Computed values

At the PET-MAD-S 1.6 (machine-learned potential) level, a sheet of Ta2CTe2 shows a mean in-plane Young's modulus of the sheet of 111.2 N/m.
According to PBE, a 2D form of WS<sub>2</sub> (tungsten disulfide) has a mean in-plane Young's modulus of the sheet of 137.3 N/m.
At the PET-MAD-S 1.6 (machine-learned potential) level, a 2D form of GeSSe shows a mean in-plane Young's modulus of the sheet of 56.66 N/m.
According to PET-OMAD-S (machine-learned potential), a 2D form of ordered In<sub>0.5</sub>Ga<sub>0.5</sub>S has a mean in-plane Young's modulus of the sheet of 62.21 N/m.